We ran PBEsol on the neutral Ti_Zr defect (site 1 of 2) in ordered Zr0.8Ti0.2C (R-3m) (periodic cell with 30 atoms) and found that its density of states within about 0.4 eV of the Fermi level is 0.171 states/eV per atom.
We ran AM05 on GaAlAuRh2MnTi2 (I2_12_12_1) and found that its density of states within about 0.4 eV of the Fermi level is 0.480 states/eV per atom.